MgGaAlSeSTe2 [P1], +1% biaxial strain in the (010) plane by r2SCAN+D4 → mean electronic dielectric constant ε_∞ 5.997, zero-frequency electronic refractive index (directional average) 2.449
Sc3GeSe2 [No. 71], -1.5% axial strain in the [100] direction by HSE06 → DOS near E_F (about ±0.2 eV) 0.255 states/eV per atom, ΔE vs. the undeformed cell 1.916 meV per atom, uniaxial stress (tension positive) -1.957 GPa
LaHgHfAs3 [No. 11] by r2SCAN-L (remark: doubtful: it includes the strain energy of another functional's geometry) → ΔH_f -0.86 eV per atom
ZrTi2SnS8 [No. 10], (001) plane strained biaxially by +0.75% by r2SCAN+D3(BJ) → lowest optical phonon frequency at Γ (imaginary shown as negative) -82.08 cm^-1
SnGe3SeTe3 [No. 6], (001) plane strained biaxially by -1.5% by HSE06 → calculated band gap 0.35 eV
ordered AlP0.4Sb0.6 [No. 119] by HISS → calculated minimum direct band gap 1.621 eV
PtNiCuAl3 [No. 99] by LDA → mean atomic volume 12.7 Å^3/atom
FrBe2BO3F2 [R32] by BEEF-vdW → incompressibility 54 GPa
ZnIn2Se4 [P-42m], +2% biaxial strain in the (001) plane, other dimensions held by r2SCAN → lowest optical phonon frequency at Γ (imaginary shown as negative) 57.23 cm^-1
MgPt4PdSb [No. 123] by PET-OMat-S (machine-learned potential) → incompressibility 159 GPa
Cs2NiF5 [No. 123], -3.6% strain along [001], no Poisson relaxation by sX-LDA → highest spin moment of any atom 1.221 μ_B
FrAgF5 [No. 12], (010) plane strained biaxially by -1% by r2SCAN → DOS near E_F (about ±0.2 eV) 0.074 states/eV per atom, ΔE vs. the undeformed cell 0.505 meV per atom, avg. in-plane stress (+ = tension) -0.452 GPa
Zr2TiS3H3Br3 [Cm] by DD-r2SCANH → calculated minimum direct band gap 2.608 eV
PtAg5 [No. 123] by WC (remark: doubtful: it includes the strain energy of another functional's geometry) → energy difference ΔE with respect to the P-62m phase -4.75 meV per atom
Y6C2NO3 [No. 12] by r2SCAN → mean atomic volume 14.9 Å^3/atom
Hf3MoSi2 [No. 65] by PBEsol → DOS near E_F (about ±0.2 eV) 0.663 states/eV per atom, Voigt–Reuss–Hill shear modulus 66.06 GPa, Young's modulus (Voigt–Reuss–Hill average) 174.2 GPa, ν_H 0.319, longitudinal sound speed in the polycrystalline material 4.714 km/s, v_t (polycrystal) 2.433 km/s